Calculated properties

When Cu3NbSe2S2 (#216) is calculated with r²SCAN+rVV10, the net magnetization is 0.0 μB/atom.
When gold tin antimonide (AuSn3Sb6) (#166) is calculated with DFT-r2SCAN, the net magnetization is 0.0 μB/atom.
When K3BC2N2 (#8) is calculated with DFT-r2SCAN, the net magnetization is 0.0 μB/atom.
We ran DFT-r2SCAN on LaAuOF2 (#62) and found that its net magnetization is 0.0 μB/atom.